Computed values

## ScPSe2S2 in P-1
r²SCAN+rVV10 results
mean atomic volume: 24.0 Å³/atom

## V2MoPt in P4/mmm, tetragonal
r²SCAN results
ε′(633 nm): -7.5
imaginary part of the dielectric function at 633 nm: 35

## Li5Ca9(BO3)7F2 in P1, triclinic
r²SCAN results
closest B–O contact distance: 1.36 Å
closest Li–F contact distance: 1.84 Å
closest Li–O contact distance: 1.87 Å
closest Ca–O contact distance: 2.29 Å

## Rb2LiLuF6 in Fm-3m, cubic
r²SCAN results
mean atomic volume: 15.2 Å³/atom

## Ba2LaMnSe5 in Cmc21, orthorhombic
r²SCAN+rVV10 results
average Bader charge of Ba: 1.46 e
average Bader charge of La: 1.83 e
average Bader charge of Mn: 1.08 e
average Bader charge of Se: -1.16 e

## Ti2Fe3Al in P4/mmm, tetragonal
r²SCAN results
principal EFG component Vzz at the Ti site: 0.27 ×10²¹ V/m²
EFG asymmetry parameter η at the Ti site: 0.00
absolute value of eQV_zz/h at the titanium nucleus: 1.59 MHz
highest NQR transition frequency for Ti: 0.340 MHz
principal EFG component Vzz at the Al site: -1.06 ×10²¹ V/m²
EFG asymmetry parameter η at the Al site: 0.00

## K2BaNpF8 in I-4m2, tetragonal
r²SCAN results
closest Np–F contact distance: 2.29 Å
closest Ba–F contact distance: 2.66 Å
closest K–F contact distance: 2.68 Å

## Ba7CuFe6F34 in C2/m, monoclinic
r²SCAN+U results
saturation magnetization: 0.14 T

## Ag2PuO4 in P2/m, monoclinic
r²SCAN results
absolute local spin moment on Pu including SOC: 1.53 μB
net spin magnetisation including spin-orbit coupling: 1.86 μB per formula unit

## Zr18Co5Sn4 in Pm
r²SCAN results
mean atomic volume: 20.6 Å³/atom

## K2Ac2Ti3O10 in I4/mmm
r²SCAN shifted to the HSE06 gap results
refractive index perpendicular to the c axis at 589 nm: 2.12
refractive index along the c axis at 589 nm: 2.16

## C14 TiZn2 in P63/mmc
r²SCAN results
ε′(633 nm): -3.4
imaginary part of the dielectric function at 633 nm: 19

## Sr4MnAs4 in P42/nmc
r²SCAN+rVV10 results
Sr 4d projected DOS at the Fermi level (states/eV per Sr atom): 0.13
Mn 3d projected DOS at the Fermi level (states/eV per Mn atom): 0.32
As 4s projected DOS at the Fermi level (states/eV per As atom): 0.011
As 4p projected DOS at the Fermi level (states/eV per As atom): 0.31

## Sr2RhGa2 in C2/m, monoclinic
r²SCAN results
CIELAB lightness L*: 79
CIE a*: 0.00
CIELAB b* (+ yellow, − blue): 4
C*ab: 4

## LiSrGaN2 in C2/m
r²SCAN results
distance to the convex hull: 0.0 meV per atom
E_coh: 3.91 eV atom⁻¹
D_calc: 4.93 g/cm^3
lab value: LiSrGaN2 (monoclinic): density = 4.914 g/cm³ (173 K, calculated from X-ray cell)

## Hf3Ni2Cu4 in P-62m, hexagonal
r²SCAN results
resistivity–mean free path product along the worst axis: 22.9 ×10⁻¹⁶ Ω m²